Simulation summary

adatom-reconstructed clean Si(111)-2×2, reaction GeH3Cl(g) → GeH3* + Cl* (dissociative adsorption; GeH3 goes to the Si rest atom and Cl to the Si adatom) at an adatom and the nearest rest atom (bare Si and bare Si), 1.54 nm² cell
functional: rev-vdW-DF2//r²SCAN+rVV10
remark: r2SCAN+rVV10 missed its lab check on barriers
activation barrier (from the adsorbed state): 0.40 eV
transition-state energy (relative to the separated reactants): 0.06 eV
reverse barrier: 2.34 eV
overall barrier (largest rise from any state to a later one): 0.40 eV

one Au adatom on strained Pt(111) (εxx = εyy = +3%)
functional: RPBE
remark: not checked against measurements
hopping diffusion barrier in the easiest direction: 0.221 eV

aqueous-phase reaction Si(OSiH3)(OH)2-OH + OH⁻ breaking the Si-O bond (cluster model of SiO2), 3 further explicit waters, etchant at 1 mol/L, associative path
functional: ωB97M-V/C-PCM//B3LYP-D4
remark: this method missed its lab check; the change with temperature is unreliable
log10 of the Eyring rate per bond in s⁻¹ (80 °C, 1 mol/L of etchant): 5.2

cubic ordered Ga0.875Al0.125As (F-43m), zinc dopant on an aluminum site (Zn_Al), an ordered alloy, in the growth that favours it most, with chemical potentials relative to the elements of -0.22 eV for Zn and -1.03 eV for Al
functional: r²SCAN with HSE06 band edges
remark: not checked against measurements
formation energy with Fermi level at valence band top (charge -1): 0.59 eV
formation energy with Fermi level in mid gap: -0.16 eV

α-cristobalite SiO2(101) with 4.9 single silanols per nm², band of the bend of OH bonded to Zr (2 modes per cell) at the reacting site before the step Zr-O-H* + Hf(NMe2)4 → Zr-O-Hf(NMe2)3* + HNMe2 (earlier: ZrCl4 binds at O-H and loses Cl as HCl, then H2O replaces the grafted group's Cl with OH, releasing HCl (three times)), 1.6 nm² cell
functional: rev-vdW-DF2
remark: not checked against measurements; less sure, as it couples to atoms that were held
infrared intensity (per cell, field normal to the surface): 4.2 km/mol

amorphous 3:2:1 indium-gallium-zinc oxide, In atom (neighbours O at 2.05, 2.11, 2.11, 2.13 and 2.28 Å; nearest metal Ga at 2.84 Å; 2.27 Å from the defect) at an O vacancy (charge +2; the missing O was bonded to 1 In, 2 Ga and 1 Zn; nearest metals In at 2.3 Å, Ga at 2.3 Å, Ga at 2.4 Å, Zn at 2.9 Å and Ga at 3.0 Å)
functional: r²SCAN ΔSCF
remark: not checked against measurements; a learned potential made the glass; without the cell's charged background, about 0.2 eV higher per unit of positive charge
core-level In 3d binding-energy shift (relative to its element's mean in the defect-free film): 0.50 eV

m-ZrO2, technetium dopant on a zirconium site (Tc_Zr), net spin 2 μB at charge +1 and 3 μB at charge 0
functional: HSE06
remark: such values missed their lab check
relaxation energy (charge +1, from the geometry of charge 0): 1.28 eV
Huang Rhys factor (charge +1, from the geometry of charge 0): 31
effective phonon energy (charge +1, along the +1/0 configuration coordinate): 37 meV
relaxation energy (charge 0, from the geometry of charge +1): 1.59 eV
Huang Rhys factor (charge 0, from the geometry of charge +1): 51
effective phonon energy (charge 0, along the +1/0 configuration coordinate): 28 meV

a-In-Zn-O (cation ratio In:Zn = 5:1), O atom (bonded to 4 In; 3.58 Å from the defect) at an O vacancy (charge 0; the missing O was bonded to 3 In; nearest metals In at 1.7 Å, In at 1.8 Å, In at 2.1 Å, In at 3.5 Å and In at 3.8 Å)
functional: r²SCAN
remark: such values missed their lab check; a learned potential made the glass; it may ionize in a larger cell
quadrupole coupling C_Q of ¹⁷O: -2.43 MHz
field-gradient asymmetry η: 0.74

gaseous In(NMe3), name: (trimethylamine)indium
functional: binary-encounter-Bethe (BEB) theory on G0W0 levels//ωB97X-D3(BJ)
remark: not checked against measurements
total electron-impact ionization cross section at 50 eV: 16.9 Å²
total electron-impact ionization cross section at 70 eV: 17.4 Å²
total electron-impact ionization cross section at 100 eV: 16.6 Å²
total electron-impact ionization cross section at 200 eV: 13.1 Å²
total electron-impact ionization cross section at 500 eV: 7.73 Å²
total electron-impact ionization cross section at 1000 eV: 4.72 Å²

amorphous 2:1:3 indium-gallium-zinc oxide, O atom (bonded to 2 In and 2 Zn; 3.60 Å from the defect) at an O vacancy holding one H (charge +1; as H on metal; the missing O was bonded to 3 In and 1 Zn; nearest metals In at 2.0 Å, In at 2.1 Å, Zn at 2.5 Å, In at 2.6 Å and Zn at 3.2 Å)
functional: LAK on r²SCAN geometries
remark: such values missed their lab check; a learned potential made the glass
quadrupole coupling C_Q of ¹⁷O: -1.43 MHz

a-InGaZnO4 (cooling rate 270 K/ps), O atom (neighbours Ga at 1.80 Å (which has 4 O), Zn at 2.00 Å (5 O), In at 2.11 Å (6 O)), defect-free, quenched sample 7, 1 eV broadening, energy scale calibrated to ZnO's measured peak
functional: LAK with a full core hole on r²SCAN geometries
remark: such values missed their lab check; a learned potential made the glass
onset of the O K-edge absorption (where the cross-section reaches 0.25 Mb): 531.80 eV
centroid of the O K-edge absorption (over 528 to 548 eV): 538.37 eV
peak energy of the O K-edge absorption (1st of 3 peaks): 534.2 eV
peak energy of the O K-edge absorption (2nd of 3 peaks): 538.5 eV
peak energy of the O K-edge absorption (3rd of 3 peaks): 541.3 eV

B1 MgO, iron dopant on a magnesium site (Fe_Mg), charge +2, spin 2, about D4h symmetry, nucleus: Fe with 6 O at 1.90 to 2.09 Å, part of the defect and with the most spin
functional: HSE06
remark: transition-metal guests' couplings missed their lab check; the orbital term is left out, and may be large
isotropic ⁵⁷Fe hyperfine coupling a: -16.0 MHz
axial ⁵⁷Fe hyperfine coupling b (A∥ = a + 2b): 3.17 MHz

tetragonal IrO2 (P4_2/mnm), interstitial gold (Au_i) diffusion
functional: optB86b-vdW on r²SCAN geometries
remark: not checked against measurements; a structure wasn't relaxed in its final electronic state
migration barrier (along [001]): 0.05 eV
migration barrier (in all three dimensions): 1.97 eV
solution energy at the highest saddle (against bulk Au): 7.02 eV

adsorbate-free Ir (111) facet, N atom (bonded to 2 C and Ta) of intact adsorbed Ta(NtBu)(NEt2)3, coverage 0.63 per nm²
functional: r²SCAN on r²SCAN+rVV10 geometries
Bader charge of N (ground state): -1.26 e
Bader charge of N (with the core hole, counting its charge): -1.18 e
adsorbate's gain of Bader electrons with the core hole (which overstates the charge transfer): 0.71

amorphous 1:1:2 indium-gallium-zinc oxide, O atom (neighbours Ga at 1.89 Å (which has 4 O), Zn at 2.01 Å (4 O), Zn at 2.02 Å (4 O), Zn at 2.20 Å (4 O); 2.74 Å from the defect) at an O vacancy holding two H (charge 0; as two H on metals; the missing O was bonded to 1 In, 1 Ga and 2 Zn; nearest metals In at 2.1 Å, Zn at 2.1 Å, Zn at 2.1 Å, Ga at 2.5 Å and Zn at 3.4 Å)
functional: r²SCAN
remark: such values missed their lab check; a learned potential made the glass
quadrupole coupling C_Q of ¹⁷O: 1.85 MHz
field-gradient asymmetry η: 0.55

In2O3 in the amorphous state, In atom (with a share of the trapped electrons; neighbours O at 2.16, 2.17, 2.18 and 2.26 Å; nearest metal In at 2.92 Å; 2.58 Å from the defect) at interstitial H (charge -1; as a hydroxyl; nearest metals In at 2.6 Å, In at 2.7 Å, In at 2.7 Å, In at 2.7 Å and In at 2.9 Å)
functional: LAK ΔSCF on r²SCAN geometries
remark: not checked against measurements; a learned potential made the glass; it may ionize in a larger cell; metals trap two of the electrons, and in HSE06 such forms are almost never as stable as charge +1; without the cell's charged background, about 0.2 eV higher per unit of positive charge
core-level In 3d binding-energy shift (relative to its element's mean in the defect-free film): -0.39 eV